1. tetragonal BeB2CN4 (No. 121): GW (G₀W₀@r²SCAN) calculated band gap 6.3 eV
2. rhombohedral CaYO2 (No. 166): a learned potential, on a structure that the potential relaxed and DFT didn't volume by a learned potential, on a structure that it relaxed and DFT didn't 17.96 Å³ per atom, formation energy by a learned potential, on a structure that it relaxed and DFT didn't -3.087 eV per atom, energy above rivals by a learned potential, on a structure that it relaxed and DFT didn't 232 meV per atom
3. tetragonal LiGa2AsS2 (No. 119): HSE06 with spin-orbit coupling where it matters, at 300 K density-of-states mass of the holes in HSE06 0.74 mₑ
4. orthorhombic Ba3SnS (No. 63): r²SCAN+rVV10 density 4.63 g/cm³, cohesive energy 3.99 eV/atom, states at Fermi level 0.223 per eV per atom